compound; space group; theory; colour CIELAB (L*); colour CIELAB (a*); colour CIELAB (b*); colour CIELAB (C*)
Ba2NiAgN; P4/mmm; r²SCAN; 71; -1; 1; 2
Rb3Y2ThS6; C2/m; r2SCAN+rVV10; 42; -4; -6; 7
MnCoSb; P4/nmm; r²SCAN; 72; 3; 0.00; 3
MgRhPt3; Cmcm, no. 63; r²SCAN; 85; 1; 1; 2
Mg2Pt3CuSi4; P-4m2; r²SCAN; 82; -1; 15; 15
Sr2AgGa4Al3; P-4m2, no. 115; r²SCAN; 79; -3; -4; 5
Ca2Ag; C2/m, no. 12; r²SCAN; 88; 2; 5; 6
LaIrSiH; P4/nmm, no. 129; r²SCAN; 72; -4; 2; 5
Ti2RhZn; P4/mmm, no. 123; r²SCAN; 78; 4; 11; 12
ScMoSi; Pnma; r²SCAN; 77; 1; 0.00; 1
ordered Au2In0.5Ga0.5Sn; Imma, no. 74; r²SCAN; 93; -1; -2; 2
Pd6Ag5Zn; Cmmm; r²SCAN; 80; 0.00; 5; 5
MgPt2RhO6; Cmmm; r²SCAN; 62; 1; -8; 8
ScAu8Ga2; C2/m; r²SCAN; 85; 0.00; 1; 1
Ti4CoRh; P4/mmm, no. 123; r²SCAN; 82; -1; 5; 5
Sr3Pd4Zn4; Immm, no. 71; r²SCAN; 83; -4; 10; 10
LaNiPtAl2; P4/nmm, no. 129; r²SCAN; 79; 4; 6; 8
MgRhAl5; P4/mmm; r²SCAN; 88; -1; 4; 4
Ta4SiC2P; P-6m2, no. 187; r²SCAN; 79; 0.00; 5; 5
CrRhIr; I4mm, no. 107; r²SCAN; 86; 0.00; 2; 2
La6SeCl8; R-3; r2SCAN+rVV10; 69; -4; 5; 6
Pd6CuGa2; P42/mnm; r²SCAN; 82; 0.00; 4; 4
Cu6AuSn; P-6m2, no. 187; r²SCAN; 86; 4; 10; 11
Ba2SrTe2; P4/mbm, no. 127; r2SCAN+rVV10; 49; 10; 0.00; 10